Ag5PS4Cl2 (Amm2)
functional: r2SCAN meta-GGA
r.m.s. amplitude of vibration of sulfur parallel to the a axis at 298 K: 0.130 Å
r.m.s. amplitude of vibration of sulfur parallel to the b axis at 298 K: 0.134 Å
r.m.s. amplitude of thermal vibration of S along the c-axis at T = 298 K: 0.136 Å
r.m.s. amplitude of vibration of chlorine parallel to the a axis at 298 K: 0.155 Å
r.m.s. amplitude of vibration of chlorine parallel to the b axis at 298 K: 0.216 Å
r.m.s. amplitude of thermal vibration of Cl along the c-axis at T = 298 K: 0.164 Å